Simulation summary

Fr3BAs2 (space group C2/c) by r2SCAN+rVV10 => shortest B–As distance 1.87 Å, shortest Fr–B distance 3.48 Å
Ga4Cu4Sc3 (space group Immm) by r2SCAN => mean Sc Bader volume 11.7 Å3, mean Cu Bader volume 15.7 Å3, mean Ga Bader volume 19.5 Å3
Ag4AuZn2 (space group Pbam) by r2SCAN => average interband ε₂ between 800 and 2500 nm 29
Ni (space group P63/mmc) by r2SCAN => enthalpy of formation 0.02 eV/atom
PuRhCdO6 (space group P-31c) by r2SCAN+U => E_hull 125 meV atom⁻¹, ρ_calc 7.92 g cm⁻³
V3CrNa3Se8 (space group R-3m) by r2SCAN => volume magnetization μ0M 0.29 T, spin polarisation P(EF) 99 %
Sn2InY (space group I4/mmm) by r2SCAN => bare conduction-electron plasma energy Ep 5.75 eV, smallest eigenvalue of the unscreened plasma frequency tensor 4.93 eV, first (lowest) plasmon energy 13.15 eV, plasmonic figure of merit −ε′/ε″ at 633 nm 0.38, fraction of incident sunlight absorbed by an opaque specimen 28 %, visible transmittance T_vis at a film thickness of 10 nm 12 %
Rb3TlBe2F8 (space group P-3m1) by r2SCAN => me* (∥ ab) 1.5 m0, electron effective mass along the c axis 7.2 m0
SrSeO3 (space group Pnma) by r2SCAN => electric field gradient Vzz at Sr -3.96 ×10²¹ V/m², asymmetry parameter of the electric field gradient at Sr 0.30, size of the Sr NMR quadrupolar coupling CQ 29.2 MHz, highest zero-field quadrupole resonance frequency of the Sr nuclei 4.83 MHz, electric field gradient Vzz at Se -35.0 ×10²¹ V/m², asymmetry parameter of the electric field gradient at Se 0.03
AgPd4 (space group Immm) by r2SCAN => reflectivity for light of wavelength 450 nm 62 %, reflectivity for light of wavelength 550 nm 65 %, reflectivity for light of wavelength 633 nm 68 %, reflectivity for light of wavelength 650 nm 69 %
PtTiMg (space group P-3m1) by r2SCAN => bulk elastic modulus 120 GPa
Bi2Te2S (space group P21/m) by r2SCAN+rVV10 => C11 83.0 GPa, C12 18.1 GPa, C13 27.6 GPa, C22 44.2 GPa, C23 25.1 GPa, C33 57.0 GPa
Y3Ag2Ge4 (space group C2/m) by r2SCAN => occupation n_4d per Y atom 2.1, occupied Y 4d band centre relative to EF -2.57 eV, occupation n_4d per Ag atom 9.7, occupied Ag 4d band centre relative to EF -5.86 eV, occupation n_4s per Ge atom 1.4, occupied Ge 4s band centre relative to EF -9.15 eV
AlTlPo2 (space group I4/mcm) by r2SCAN+rVV10 => energy spacing of the two uppermost valence bands 0.16 eV
TcAg2Br4F2 (space group P-1) by r2SCAN+rVV10 => computed lowest direct bandgap 1.30 eV
Sc5Sn3 (space group P63/mcm) by r2SCAN => ε1 at 633 nm -0.58, ε″(633 nm) 21